DFT results

## Hf3Zr5C2N6 (space group Pm)
r2SCAN results
average volume per atom: 12.1 Å³ per atom

## TaNb intermetallic (space group Cmmm, no. 65)
r2SCAN results
density of electronic states g(E) within roughly 0.2 eV on either side of the Fermi level: 1.341 states/eV per atom
average Fermi velocity: 5.546 10⁵ m/s

## (0 1 0)-oriented MnP-type platinum silicide surface, film thickness 9.1 Å
LDA results
work function φ: 5.22 eV
measured: PtSi (Pnma): work function = 5.4 eV (approximate mid-value of reported values)

## (0 1 0)-oriented Sn3GeSi2 surface (space group Imm2, no. 44), H-terminated 4.3 Å slab
revPBE results
conduction band minimum below the vacuum level: 3.62 eV

## Ag4Na4Se2TeS (space group I4mm, no. 107)
LDA results
remark: doubtful: the gap is so narrow that the bands may be crossed or inverted
calculated bandgap energy: 0.09 eV

## double perovskite NbScBa2O6 (space group Fm-3m, no. 225), Ti dopant on a Nb site, 25% Ti doping
RPBE results
remark: doubtful: the k-mesh, or the interpolation on it, may be too coarse
net magnetic moment of the simulation cell (spin only): 0.019 Bohr magnetons
max. atomic spin moment ms: 0.002 Bohr magnetons

## iron cobalt boride (FeCoB2) (space group I-4m2, no. 119)
AM05 results
density of electronic states g(E) within roughly 0.4 eV on either side of the Fermi level: 0.621 states/eV per atom
DOS spin polarization near EF: -38.52 %
max. atomic spin moment ms: 1.431 Bohr magnetons

## gallium aluminum nitride (GaAlN2) (space group P3m1, no. 156), (11-20) facet, film thickness 9.5 Å
RPBE results
remark: doubtful: it includes the strain energy of another functional's geometry
surface energy: 1.80 J/m²

## hexagonal gallium(III) nitride, neutral N interstitial, N-rich limit, 36-atom supercell
PBE results
formation enthalpy: 4.69 eV

## Ga4Sb2AsP (space group P-42m)
PBE results
mass density: 5.020 g/cm³
average nearest-neighbor distance: 2.512 angstrom
lattice parameter a: 5.917 angstrom
c: 5.936 angstrom
average bond length from As to its 4 closest atoms: 2.529 angstrom
average bond length from Sb to its 4 closest atoms: 2.642 angstrom

## W3GeSi5 (space group Imm2), (010) surface, 9.8 Å film
PBE results
surface energy: 2.71 J/m²

## Ga3PAsSb (space group P3m1), (11-20) surface, 6.2 Å film
PBEsol results
remark: doubtful: it includes the strain energy of another functional's geometry
surface energy: 0.67 J/m²

## RuCuAg intermetallic (space group I4mm, no. 107)
PBEsol results
average volume per atom: 13.8 Å³ per atom

## Sb4Se3STe2 (space group Pm, no. 6)
PET-OMat-S+D3(BJ) (machine-learned potential) results
formation enthalpy: -0.24 eV atom⁻¹

## indium monoselenide, 2D sheet
PBE+D3(BJ) results
ionization energy: 5.97 eV

## In (space group I4/mmm)
PBE results
density of electronic states g(E) within roughly 0.4 eV on either side of the Fermi level: 0.425 states/eV per atom